We ran r²SCAN+rVV10 on Ag₂Te (silver telluride) in P3̄m1, no. 164 and found that its me* (∥ ab) is 0.039 m0 and its effective electron mass in the c direction is 0.24 m0. Measurements on Ag2Te (β, Fm-3m) find an electron mass of 0.11 m_e. When CsRu(AsO4)2 in P-3 is calculated with r²SCAN, the me* (∥ ab) is 3.4 m0. We ran r²SCAN+rVV10 on ZrI₂ (zirconium diiodide) in Pmn2₁, no. 31 and found that its electron effective mass along a is 0.44 m0 and its electron effective mass along b is 2.0 m0. When LiTlCa₂Cl₆ in R3, no. 146 is calculated with r²SCAN+rVV10, the me* (∥ ab) is 1.3 m0 and the effective electron mass in the c direction is 0.83 m0.